Computed values

Compound & Space group & Method & V/N [Å³ per atom] \\
\hline
AlZnCuPd & P4mm, No. 99 & DFT (PBEsol) & 13.3 \\